DFT results

SnBiSbTe4, neutral Te vacancy (next to 3 Sb and 3 Sn) in a sheet, 28-atom cell
functional: HSE06@PBE
remark: doubtful
valence band maximum below the vacuum level: 4.28 eV

Cd1 Cl8 Zn3 (#166), freestanding sheet, 1 layer
functional: r²SCAN+D3(BJ)
valence band maximum below the vacuum level: 8.16 eV

wurtzite BP, (11-20) facet, 8.0 Å film
functional: LAK
valence band maximum below the vacuum level: 5.99 eV

C2 Ge1 Si2 Sn1 (#8), (010) facet, 3.4 Å film
functional: DFT-PBE
valence band maximum below the vacuum level: 4.89 eV

Bi2 O2 Se1 (#139), (101) facet, 7.4 Å film
functional: DFT-PBEsol
valence band maximum below the vacuum level: 4.77 eV
measured: Bi2 O2 Se1 (I4/mmm): ionisation energy = 5.1 eV (n-type, valence band level)

AgCl (P63mc), (10-10) surface, 10.9 Å film
functional: HSE06@PBE
valence band maximum below the vacuum level: 7.50 eV
measured: AgCl (Fm-3m): ionisation energy = 6 eV (photoemission threshold)

Ge1 Si2 Sn1 (#156), (11-20) facet, 4.0 Å film, hydrogen-capped
functional: DFT-PBE
valence band maximum below the vacuum level: 5.24 eV

Ga1 In1 Se2 (#8), freestanding sheet, 3 layers
functional: r²SCAN+D3(BJ)
remark: doubtful
valence band maximum below the vacuum level: 5.32 eV